Computed values

At the GGA-PBEsol level, hafnium-site rhenium (ReHf) in tetragonal perovskite strontium hafnate (substituted fraction x = 1/8) (remark: doubtful: two programs disagree under PBEsol) shows a largest local magnetic moment (spin contribution) of 1.542 Bohr magnetons.